Simulation summary

| Crystal | Space group | Case | Theory | Remark | Result |
|---|---|---|---|---|---|
| BiSbTe3 | P2/m | selenium substitutional on tellurium, an ordered alloy, on the 1e site with 2 Sb + 4 Bi neighbours at a mean 3.23 Å, in the growth that favours it most, with chemical potentials relative to the elements of -0.37 eV for Se and 0 eV for Te | r²SCAN+rVV10 with HSE06 band edges | an unsure finite-size correction; not checked against measurements | formation energy with Fermi level at valence band top (charge 0) 0.12 eV; formation energy with Fermi level in mid gap 0.12 eV |
| MgSe2Zn | P-4m2 | lithium substitutional on zinc, an ordered alloy, in the growth that favours it most, with chemical potentials relative to the elements of -2.1 eV for Li and -1.59 eV for Zn | r²SCAN+rVV10 with HSE06 band edges | not checked against measurements | formation energy with Fermi level at valence band top (charge +1) 1.16 eV; formation energy with Fermi level at valence band top (charge -1) 1.63 eV; formation energy with Fermi level in mid gap 0.16 eV |
| S3SeZn4 | P-43m | rhenium substitutional on zinc, an ordered alloy, with chemical potentials relative to the elements of 0 eV for Re and 0 eV for Zn | r²SCAN with HSE06 band edges | not checked against measurements | formation energy with Fermi level at valence band top (charge +2) 1.95 eV; formation energy with Fermi level at valence band top (charge +1) 2.70 eV; formation energy with Fermi level at valence band top (charge 0) 4.72 eV; formation energy with Fermi level at valence band top (charge -1) 7.55 eV; formation energy with Fermi level in mid gap 4.22 eV |
| zinc blende BN | - | silver interstitial, in the growth that favours it most, with chemical potentials relative to the elements of 0 eV for Ag | r²SCAN with HSE06 band edges | a lower state may be missing; not converged with the cell's size; the defect may not keep this charge in a larger cell; an unsure finite-size correction; not checked against measurements | formation energy with Fermi level at valence band top (charge +4) 16.40 eV |
| anosovite-type N5Ta3 | - | iron interstitial, in the growth that favours it most, with chemical potentials relative to the elements of 0 eV for Fe | r²SCAN with HSE06 band edges | a lower state may be missing; not converged with the cell's size; not checked against measurements | formation energy with Fermi level at valence band top (charge -1) 3.80 eV |
| hawleyite (CdS) | - | potassium substitutional on cadmium, with chemical potentials relative to the elements of 0 eV for K and 0 eV for Cd | r²SCAN with HSE06 band edges + a polaron self-interaction correction | not checked against measurements | formation energy with Fermi level at valence band top (charge 0) 1.22 eV |
| rhombohedral Sb2Te3 | R-3m | gold substitutional on antimony, with chemical potentials relative to the elements of 0 eV for Au and 0 eV for Sb | r²SCAN+rVV10 with HSE06 band edges | an unsure finite-size correction; not checked against measurements | formation energy with Fermi level at valence band top (charge -2) 0.57 eV; formation energy with Fermi level in mid gap 0.14 eV |
| AsGeSe | Pnna | bismuth substitutional on selenium, in the growth that favours it most, with chemical potentials relative to the elements of -0.35 eV for Bi and -0.5 eV for Se | r²SCAN+rVV10 with HSE06 band edges | not converged with the cell's size; the defect may not keep this charge in a larger cell; not checked against measurements | formation energy with Fermi level at valence band top (charge +2) 0.95 eV |
| zircon-type O4SiZr | - | nickel substitutional on silicon, in the growth that favours it most, with chemical potentials relative to the elements of -1.31 eV for Ni and -7.11 eV for Si | r²SCAN with HSE06 band edges | not checked against measurements | formation energy with Fermi level at valence band top (charge +1) 1.81 eV; formation energy with Fermi level at valence band top (charge 0) 2.85 eV; formation energy with Fermi level at valence band top (charge -1) 4.65 eV; formation energy with Fermi level at valence band top (charge -2) 8.34 eV; formation energy with Fermi level at valence band top (charge -3) 14.38 eV; formation energy with Fermi level in mid gap 1.43 eV |
| AlGa3P4 | P-43m | silver interstitial, an ordered alloy, in the growth that favours it most, with chemical potentials relative to the elements of 0 eV for Ag | r²SCAN with HSE06 band edges | a lower state may be missing; not checked against measurements | formation energy with Fermi level at valence band top (charge +1) 1.40 eV; formation energy with Fermi level at valence band top (charge -1) 5.16 eV; formation energy with Fermi level in mid gap 2.54 eV |
| sphalerite (SZn) | - | argon interstitial, in the growth that favours it most, with chemical potentials relative to the elements of 0 eV for Ar | r²SCAN with HSE06 band edges | a lower state may be missing; not checked against measurements | formation energy with Fermi level at valence band top (charge +2) 2.58 eV; formation energy with Fermi level at valence band top (charge +1) 3.98 eV; formation energy with Fermi level at valence band top (charge 0) 4.86 eV; formation energy with Fermi level in mid gap 4.86 eV |
| MgO2Zn | Pmc21 | molybdenum substitutional on magnesium, an ordered alloy, in the growth that favours it most, with chemical potentials relative to the elements of -0.15 eV for Mo and -2.72 eV for Mg | r²SCAN with HSE06 band edges | the host itself is unstable; the chemical potentials are unsure; an unsure finite-size correction; not checked against measurements | formation energy with Fermi level at valence band top (charge +4) -5.88 eV; formation energy with Fermi level at valence band top (charge +3) -5.14 eV; formation energy with Fermi level at valence band top (charge +2) -3.83 eV; formation energy with Fermi level in mid gap 0.04 eV |